According to PBE, AlAs2Ga (P3m1) (P3m1 order with 33% unlike pairs) has an average volume per atom of 24 Å^3/atom.
At the PBEsol level, CaMg2Sb2 (P-3m1) shows a calculated lowest direct bandgap of 1.356 eV.
At the PBEsol level, Al2Ni (I4/mmm) (-1% biaxial strain in the (001) plane) shows an electronic density of states near the Fermi level (within about 0.2 eV) of 0.268 states/eV per atom, an average band velocity magnitude at EF of 7.839 10⁵ m/s, an E(ε) − E(0) of 0.789 meV atom⁻¹ and a direction-averaged in-plane stress σip (positive for tension) of -0.778 GPa.
According to vdW-DF-cx, Co3Fe3Pt2 (Pmmm) has a total magnetic moment per atom of 1.7 μB/atom.